Calculated properties

| Crystal | Space group | Functional | Result |
|---|---|---|---|
| Ta4PtC2 | Cmcm | DFT (r2SCAN) | average volume per atom 14.0 A^3/atom |
| Ba₄TiAs₄ | No. 218 | r²SCAN+rVV10 | bulk/shear modulus ratio 2.19; longitudinal speed of sound 3.71 km s⁻¹; speed of sound (transverse waves) 1.98 km s⁻¹; average speed of sound 2.21 km s⁻¹; Debye temp. 203 K; minimum lattice thermal conductivity 0.41 W/(m K) |
| Sc₄PtAu₃ | No. 47 | DFT (r2SCAN) | Sc-3d N(EF) per eV per Sc atom 0.73; Pt-5d N(EF) per eV per Pt atom 0.22; Au-5d N(EF) per eV per Au atom 0.10 |
| KSi₂O₃N | No. 182 | DFT (r2SCAN) | average QTAIM atomic volume of K 19.0 Å^3; average QTAIM atomic volume of Si 2.8 Å^3; average QTAIM atomic volume of O 16.6 Å^3; average QTAIM atomic volume of N 20.4 Å^3 |
| TlMn₂O₄ | No. 15 | r²SCAN+U | average QTAIM charge of Tl 1.42 e; average QTAIM charge of Mn 1.71 e; average QTAIM charge of O -1.21 e |
| C₉H₂₇Ge₄ | No. 148 | r²SCAN+rVV10 | average volume per atom 9.8 A^3/atom |
| Y₃Cu₈Al₃ | No. 71 | DFT (r2SCAN) | average volume per atom 16.3 A^3/atom |
| LaIrPt | No. 187 | DFT (r2SCAN) | enthalpy of formation -0.90 eV atom⁻¹ |